Calculations on tetragonal Li2Cd2In [P4/mbm] with r²SCAN yield a D_calc of 5.89 g/cm^3, a formation energy ΔE_cp relative to the most competing phases of 90 meV atom⁻¹, a cohesive energy of the solid of 1.74 eV/atom and an electronic density of states at the Fermi level N(E_F) of 0.28 per eV per atom.
With r²SCAN, we obtain for cubic Ni6Ga2B [Fm-3m] a D_calc of 8.64 g/cm^3, a formation energy ΔE_cp relative to the most competing phases of 20 meV atom⁻¹, a cohesive energy of the solid of 4.73 eV/atom and an electronic density of states at the Fermi level N(E_F) of 0.53 per eV per atom.
With r²SCAN, we obtain for rock-salt PbTe [Fm-3m] a D_calc of 7.96 g/cm^3, a formation energy ΔE_cp relative to the most competing phases of -297 meV atom⁻¹ and a cohesive energy of the solid of 3.05 eV/atom. Experiment gives it a density of 8.16 g/cm³ (given as specific gravity) and a cohesive energy of 465 kJ/mol (heats of formation).
Calculations on PbCl2-type stannous chloride with r2SCAN+rVV10 yield a D_calc of 3.90 g/cm^3, a formation energy ΔE_cp relative to the most competing phases of 6 meV atom⁻¹ and a cohesive energy of the solid of 3.24 eV/atom. Experimentally, SnCl2 (Pnma) has a density of 3.95 g/cm³ (given as specific gravity) and a cohesive energy of 3.13 eV per atom (heats of formation).
With r²SCAN, we obtain for rhombohedral Th2GeTe [R-3m] a D_calc of 9.10 g/cm^3, a formation energy ΔE_cp relative to the most competing phases of -46 meV atom⁻¹, a cohesive energy of the solid of 5.69 eV/atom and an electronic density of states at the Fermi level N(E_F) of 0.44 per eV per atom.
With GGA-PBEsol, we obtain for orthorhombic Li2V8Au3H7 [Cmme] a D_calc of 8.65 g/cm^3 and an electronic density of states at the Fermi level N(E_F) of 0.46 per eV per atom.
Calculations on wurtzite gallium nitride [P63mc] with r²SCAN yield a D_calc of 6.11 g/cm^3, a formation energy ΔE_cp relative to the most competing phases of -645 meV atom⁻¹ and a cohesive energy of the solid of 4.47 eV/atom. In the lab, it shows a density of 6.095 g/cm³ (wurtzite, 300 K) and a cohesive energy of 4.64 eV per atom (wurtzite).
Calculations on rhombohedral CaHg2O2 [R-3m] with r2SCAN+rVV10 yield a D_calc of 8.22 g/cm^3, a formation energy ΔE_cp relative to the most competing phases of 37 meV atom⁻¹ and a cohesive energy of the solid of 3.41 eV/atom.
With r²SCAN, we obtain for monoclinic KAlSi2O6 [C2] a D_calc of 2.33 g/cm^3, a formation energy ΔE_cp relative to the most competing phases of 45 meV atom⁻¹ and a cohesive energy of the solid of 6.08 eV/atom. Experiment gives KAlSi2O6 (leucite, I41/a) a density of 2.5 g/cm³ (specific gravity) and a cohesive energy of 5.7718 eV per atom (atomization enthalpy at 298 K, thermochemical enthalpies).
Calculations on orthorhombic MgNb2O4 [Imm2] with r²SCAN yield a D_calc of 5.73 g/cm^3, a formation energy ΔE_cp relative to the most competing phases of 48 meV atom⁻¹ and a cohesive energy of the solid of 6.41 eV/atom.
With r2SCAN+rVV10, we obtain for tetragonal double perovskite Cs2AgAuCl6 a D_calc of 4.57 g/cm^3, a formation energy ΔE_cp relative to the most competing phases of -16 meV atom⁻¹ and a cohesive energy of the solid of 3.02 eV/atom.
With r²SCAN, we obtain for monoclinic sodium trititanate (Na2Ti3O7) [P21/m] a D_calc of 3.46 g/cm^3, a formation energy ΔE_cp relative to the most competing phases of 8 meV atom⁻¹ and a cohesive energy of the solid of 6.03 eV/atom. In experiments on Na2Ti3O7 (P21/m), the density is 3.507 g/cm³.
Calculations on W3O6(BO3)2 [P1] with r²SCAN yield a D_calc of 5.11 g/cm^3, a formation energy ΔE_cp relative to the most competing phases of 40 meV atom⁻¹ and a cohesive energy of the solid of 6.48 eV/atom.
Calculations on AcOBr [P4/nmm] with r2SCAN+rVV10 yield a D_calc of 7.77 g/cm^3, a formation energy ΔE_cp relative to the most competing phases of -215 meV atom⁻¹ and a cohesive energy of the solid of 6.07 eV/atom. When AcOBr (P4/nmm) is measured, the density is 7.89 g/cm³ (PbFCl type, X-ray density from lattice constants, X-ray diffraction).
Calculations on LiBeGe [F-43m] with GGA-PBEsol yield a D_calc of 3.61 g/cm^3 and an electronic density of states at the Fermi level N(E_F) of 0.33 per eV per atom.
Calculations on tetragonal KNaAgPS4 [I-4] with r²SCAN yield a D_calc of 2.87 g/cm^3 and a formation energy ΔE_cp relative to the most competing phases of -6 meV atom⁻¹.
Calculations on KGaS2 [R-3m] with r²SCAN yield a D_calc of 3.38 g/cm^3, a formation energy ΔE_cp relative to the most competing phases of 249 meV atom⁻¹ and a cohesive energy of the solid of 3.40 eV/atom.
Calculations on tetragonal OsBeGe [I4mm] with r²SCAN yield a D_calc of 12.40 g/cm^3, a formation energy ΔE_cp relative to the most competing phases of 13 meV atom⁻¹ and a cohesive energy of the solid of 5.42 eV/atom.
With r2SCAN+U, we obtain for Tl2NiMnO6 [R3] a D_calc of 8.72 g/cm^3 and a formation energy ΔE_cp relative to the most competing phases of 74 meV atom⁻¹.
Calculations on triclinic KBa2WO5(OH) [P1] with r²SCAN yield a D_calc of 5.79 g/cm^3 and a cohesive energy of the solid of 5.44 eV/atom.
With r²SCAN, we obtain for orthorhombic ScRh4Ir [Cmmm] a D_calc of 12.37 g/cm^3, a cohesive energy of the solid of 5.91 eV/atom and an electronic density of states at the Fermi level N(E_F) of 0.884 per eV per atom.
With r2SCAN+D4, we obtain for triclinic Sb3AsO2S4 [P1] a D_calc of 4.55 g/cm^3 and a formation energy ΔE_cp relative to the most competing phases of 16 meV atom⁻¹.
Calculations on tetragonal Cs2HgPdI6 [I4/mmm] with r2SCAN+rVV10 yield a D_calc of 5.44 g/cm^3, a formation energy ΔE_cp relative to the most competing phases of 1 meV atom⁻¹ and a cohesive energy of the solid of 2.47 eV/atom.
Calculations on KMg2Cd2As3 [R-3m] with r²SCAN yield a D_calc of 4.34 g/cm^3 and a cohesive energy of the solid of 2.48 eV/atom.
With r²SCAN, we obtain for orthorhombic TiGeO4 [Cmmm] a D_calc of 5.17 g/cm^3, a formation energy ΔE_cp relative to the most competing phases of 15 meV atom⁻¹ and a cohesive energy of the solid of 5.88 eV/atom.
Calculations on cubic K3HTe [Pm-3m] with vdW-DF3-opt2 yield a D_calc of 2.78 g/cm^3 and a formation energy ΔE_cp relative to the most competing phases of -31 meV atom⁻¹.
Calculations on BeAl2O4 [R32] with r²SCAN yield a D_calc of 2.19 g/cm^3. Experimentally, BeAl2O4 (chrysoberyl, Pnma) has a density of 3.73 g/cm³ (from specific gravity).
With r²SCAN, we obtain for orthorhombic Li2PbGeS4 [Cmmm] a D_calc of 4.65 g/cm^3, a cohesive energy of the solid of 3.44 eV/atom and an electronic density of states at the Fermi level N(E_F) of 0.074 per eV per atom. In the lab, Li2PbGeS4 (tetragonal, I-42m) shows a density of 4.244 g/cm³ (173 K, calculated from X-ray cell).
With r²SCAN, we obtain for monoclinic RuPS [P21/c] a D_calc of 6.04 g/cm^3, a formation energy ΔE_cp relative to the most competing phases of 92 meV atom⁻¹ and a cohesive energy of the solid of 4.90 eV/atom. Experiment gives it a density of 6.04 g/cm³ (arsenopyrite type, 298 K, X-ray density).
Calculations on monoclinic zinc phosphorus trisulfide (Zn2P2S6) [C2/m] with optB86b-vdW yield a D_calc of 3.22 g/cm^3 and a formation energy ΔE_cp relative to the most competing phases of 0 meV atom⁻¹. Measurements on it find a density of 3.207 g/cm³ (monoclinic, calculated from X-ray cell).
With r2SCAN+rVV10, we obtain for BaAuTeF [P4/nmm] a D_calc of 8.37 g/cm^3, a formation energy ΔE_cp relative to the most competing phases of 55 meV atom⁻¹ and a cohesive energy of the solid of 4.45 eV/atom.
With DFT-LDA, we obtain for tetragonal RaHCl [P4/nmm] a D_calc of 6.22 g/cm^3.